First-principles data

According to hybrid DFT (HSE06), CaYbNBr (space group R3m) has a calculated band gap of 1.52 eV.